Simulation summary

harmonic transition-state theory on r2SCAN+rVV10//rev-vdW-DF2 predicts that HCHO(ads) → HCO(ads) + H(ads) on Ru(0001) at a C2H5 precoverage of 5.9 nm⁻² (1.02 nm² cell) (remark: the same calculation in rev-vdW-DF2 missed its lab check on clean surfaces' barriers; any barrier to entering the layer is left out) has a log₁₀ of the reaction probability per gas-surface collision at 300 °C, without blocking by the layer of 0.0.